Calculated properties

compound & system & functional & remark & result \\
\hline
Sc-doped GaAs (F-43m, 3.4×10²⁰ cm⁻³, 1.56% of Ga sites substituted) & periodic charge-neutral doping, pristine r2SCAN lattice constants, SOC not included & r2SCAN meta-GGA & not checked against measurements & conduction band velocity normalized to the undoped band's at the level one electron per dopant would reach (corrected for the dopant array's band folding) 0.95; unfolded CB spectral weight at EF assuming 1 e⁻ per dopant 91 %; Sc-derived fraction of the conduction band (CB) at the nominal Fermi level for one electron per impurity 3.8 %; projected weight of the undoped conduction band on the atom to be replaced, at the level one electron per dopant would reach 0.9 % \\
a 4-atom Al cluster on α-cristobalite SiO2(101) with 2.4 OSiMe3 and 2.4 OH per nm² & lowest form found, unreacted with the surface & r2SCAN+rVV10 & this method missed its lab check; may include a change of the surface itself; an atom lies within the surface; includes the cost of raising sunken adatoms to the surface; rests on an intact structure that is metastable against reacting with the surface & −E_form per atom of the adsorbed cluster, relative to isolated adatoms (positive = stable) 1.06 eV; energy cost of splitting off one atom as an isolated adatom 1.82 eV \\
adsorbate-free Ir(111) & band of the antisymmetric C-H stretch of CH3 bonded to Ir (2 modes per cell) at the reacting site after the step SiMe3* → SiMe2* + Me* (earlier: SiMe3(NMe2) dissociates at its bond to NMe2), 1.0 nm² per periodic cell & r2SCAN+rVV10 & the product may have lower forms & ⟨d⟩ of the stretching bonds 1.093 Å; longitudinal Cartesian force constant between the bonded atoms 30.1 eV/Å² \\
gaseous Ni(CH3O)(EtCp) & - & ωB97X-D3(BJ) & - & dipole moment μ 1.64 D \\